Calculated properties

According to PBEsol, Li₆KAsO₆ (R-3m) has a bulk modulus of 99 GPa.